Computed values

We ran rev-vdW-DF2 on Ta2Ru in P-3m1 (remark: doubtful: it includes the strain energy of another functional's geometry) and found that its formation energy is -0.30 eV per atom.
We ran BEEF-vdW on Sn4SiGe5 in R3m, no. 160 (pressurized to 2 GPa) and found that its atomic volume is 27.8 A^3/atom.
We ran rMS-RPBEl on PtPdAgIn in Pmmm, no. 47 and found that its atomic volume is 16.5 A^3/atom.
We ran r²SCAN on CoBi2O6 in P-31m, no. 162 (under uniaxial strain of +2.4% in the [0001] direction, other dimensions fixed) (remark: doubtful: two programs disagree under PBEsol) and found that its net magnetization is 0.34 μB/atom.
When Sr2TlIO6 in R3 is calculated with MACE-MPA-0 (machine-learned potential), the lowest optical phonon frequency at Γ (imaginary shown as negative) is 60.89 1/cm.
We ran GGA-PBEsol on SnSi5 in Imm2, no. 44 (uniaxial strain ε = -1.5% along [001]) and found that its atomic volume is 21.9 A^3/atom.
When Ag2ZnGeS4 in I-42m is calculated with PET-MAD-S 1.6 (machine-learned potential), the elastic stiffness coefficient c44 is 24.58 GPa, the highest zone-center phonon frequency of the computed cell is 358.6 1/cm, the Poisson's ratio (Voigt–Reuss–Hill average) is 0.353, the polycrystalline P-wave velocity is 4.306 km s⁻¹, the S-wave velocity of the polycrystalline material is 2.051 km s⁻¹ and the Debye temperature derived from elastic moduli is 247.2 K.
We ran r²SCAN+rVV10 on YInS2 in R-3m, no. 166 and found that its computed bandgap is 1.24 eV.
When Al2GeS in I-42d, no. 122 is calculated with SG4 (remark: without LO-TO splitting), the highest optical phonon frequency at Γ is 389 1/cm.
When SnBi4S7 in P-3m1, no. 164 (uniaxial strain ε = -1.2% along [11-20]) is calculated with rVV10, the atomic volume is 26.5 A^3/atom.
We ran r²SCAN on TiSiO4 in I41/a, no. 88 (remark: without LO-TO splitting) and found that its highest optical phonon frequency at Γ is 911 1/cm.
When PtNi3O6 in R3, no. 146 is calculated with MACE-MPA-0 (machine-learned potential), the atomic volume is 10.3 A^3/atom.